r2SCAN+rVV10 gives the reaction Zn(CH3)2(g) → ZnCH3* + CH3* (dissociative adsorption) at two atoms of one trimer (bare As and bare As) on (111)B-oriented GaAs with a clean 2×2 surface (1.66 nm² simulation cell) a R(Zn-As) in the transition-state geometry, new bond of 3.23 angstrom, a R(C-As) in the transition-state geometry, new bond of 2.29 angstrom, a transition-state interatomic distance of the Zn–C bond broken in the reaction of 2.26 angstrom and a lower bound on ν_imag at the transition state of 157 cm^-1.